Calculations on the Co-Rh-Pd compound Co$_{2}$RhPd$_{12}$ (#12) with HISS (remark: doubtful: it includes the strain energy of another functional's geometry) yield an energy of mixing from RhPd4 and CoPd4 in the R-3m structure of -66.80 meV/atom.